First-principles data

- hafnium germanate (space group I41md, no. 109): PET-OMAD-S (machine-learned potential) vt (polycrystal) 3.492 km/s, ΘD (elastic) 523.1 K
- NiRu2Ga3 (space group P-3m1, no. 164): PET-OMAD-S (machine-learned potential) vt (polycrystal) 2.866 km/s, ΘD (elastic) 407.7 K